Computed values

r2SCAN meta-GGA run on cubic HfC (space group Fm-3m), chromium impurity atoms dissolved, rich limits set by the pure elements or spontaneous vacancies, ignoring other compounds (remark: this method missed its lab check; this route is in doubt) finished: equilibrium activation energy of diffusion by Hf vacancies, from its most stable site (Hf-rich) = 12.39 eV, equilibrium activation energy of diffusion by Hf vacancies, from its most stable site (C-rich) = 10.95 eV
optB86b-vdW on r²SCAN geometries run on hexagonal HfB2 (space group P6/mmm), beryllium impurity atoms dissolved, rich limits set by the pure elements or spontaneous vacancies, ignoring other compounds (remark: the same calculation in r2SCAN missed its lab check; may not be converged with the cell's size; this route is in doubt) finished: equilibrium activation energy of diffusion by Hf vacancies, from its most stable site (Hf-rich) = 14.44 eV, equilibrium activation energy of diffusion by Hf vacancies, from its most stable site (B-rich) = 6.63 eV